DFT results

| formula | symmetry | case | method | remark | result |
|---|---|---|---|---|---|
| Ga$_{3}$Sr$_{3}$SbSi$_{2}$O$_{14}$ | P321 | substitutional Li on the Sr site | r2SCAN with HSE06 band edges | further charges may be stable | FWHM at room temperature of the luminescence from electron capture by a centre of charge 0 0.80 eV |
| beta-PbTeO$_{3}$ | - | O interstitial | r2SCAN with HSE06 band edges | further charges may be stable | spectral width of the emission at room temperature (h⁺ capture, initial q = -2) 0.61 eV |
| Sr2CaBN3 | P4/mmm | Si on B's site | r2SCAN with HSE06 band edges | further charges may be stable | FWHM at room temperature of the luminescence from electron capture by a centre of charge 0 0.52 eV |
| 2H-ScCuO$_{2}$ | P6$_{3}$/mmc | substitutional F on the O site | r2SCAN with HSE06 band edges | further charges may be stable | spectral width of the emission at room temperature (h⁺ capture, initial q = -1) 0.50 eV |